DFT results

At the PBEsol+DMFT level, Nb5Si3 (Fmmm) shows a largest long-lived d-shell local moment in the paramagnetic state of 0.085 Bohr magnetons and a maximum short-time (τ = 0) d-shell moment of 1.722 Bohr magnetons.